When Na2MgMnF6 (sodium magnesium manganese fluoride) in Pna21, no. 33 is calculated with a learned potential, harmonic, on a structure that the potential relaxed and DFT didn't, the frequency of the softest zone-centre optic mode with a machine-learning interatomic potential (negative when imaginary) is 59 cm-1, the MLIP highest zone-center phonon frequency without the non-analytical correction is 528 cm-1, the lowest phonon frequency at cell-doubling wavevectors from a machine-learning potential (negative if imaginary) is 46 cm-1, the largest imaginary phonon frequency from a machine-learning potential (given as negative, 0 if none) is 0 cm-1, the maximum phonon frequency (machine-learning potential) is 548 cm-1 and the ⟨ω_ph⟩ (ML potential) is 258 cm-1.

We ran HSE on LuTaO4 in I41md and found that its calculated E_gap is 5.02 eV.